Computed values

## Cd at the [1-100](11-21) STGB in hcp Ti (tilt axis [1-100], boundary plane (11-21)), substitutional at a Ti site 1.8 Å from the GB plane, one solute per 0.74 nm²
DFT (r2SCAN) results
remark: this method missed its lab check
segregation energy from a substitutional site in bulk Ti (negative if bound): -0.04 eV